Computed values

We ran G0W0@ωB97X-D3(BJ)//ωB97X-D3(BJ) on gaseous Rh(hfac)(CO) (name: carbonyl(hexafluoroacetylacetonato)rhodium) (remark: not checked against measurements) and found that its ionisation energy of occupied level 19, counted from the highest, degenerate levels grouped is 17.2 eV, its ionisation energy of occupied level 20, counted from the highest, degenerate levels grouped is 17.7 eV, its ionisation energy of occupied level 21, counted from the highest, degenerate levels grouped is 18.7 eV, its ionisation energy of occupied level 22, counted from the highest, degenerate levels grouped is 18.8 eV, its ionisation energy of occupied level 23, counted from the highest, degenerate levels grouped is 19.5 eV and its ionisation energy of occupied level 24, counted from the highest, degenerate levels grouped is 20.6 eV.
When gaseous Os(OH)4 (name: tetrahydroxoosmium) is calculated with G0W0@ωB97X-D3(BJ)//ωB97X-D3(BJ) (remark: not checked against measurements; a ground state's spin is unsure), the ionisation energy of occupied level 19, counted from the highest, degenerate levels grouped is 30.2 eV, the ionisation energy of occupied level 20, counted from the highest, degenerate levels grouped is 31.0 eV and the ionisation energy of occupied level 21, counted from the highest, degenerate levels grouped is 31.9 eV.
We ran G0W0@ωB97X-D3(BJ)//ωB97X-D3(BJ) on gaseous SeO2F (name: fluorodioxoselenium) (remark: not checked against measurements) and found that its ionisation energy of occupied level 19, counted from the highest, degenerate levels grouped is 31.6 eV, its ionisation energy of occupied level 20, counted from the highest, degenerate levels grouped is 32.8 eV, its ionisation energy of occupied level 21, counted from the highest, degenerate levels grouped is 33.5 eV and its ionisation energy of occupied level 22, counted from the highest, degenerate levels grouped is 38.3 eV.
When gaseous Mo(iPrCp) (name: (isopropylcyclopentadienyl)molybdenum) is calculated with G0W0@ωB97X-D3(BJ)//ωB97X-D3(BJ) (remark: not checked against measurements), the ionisation energy of occupied level 19, counted from the highest, degenerate levels grouped is 16.5 eV, the ionisation energy of occupied level 20, counted from the highest, degenerate levels grouped is 17.3 eV, the ionisation energy of occupied level 21, counted from the highest, degenerate levels grouped is 17.7 eV, the ionisation energy of occupied level 22, counted from the highest, degenerate levels grouped is 19.4 eV, the ionisation energy of occupied level 23, counted from the highest, degenerate levels grouped is 22.0 eV and the ionisation energy of occupied level 24, counted from the highest, degenerate levels grouped is 22.1 eV.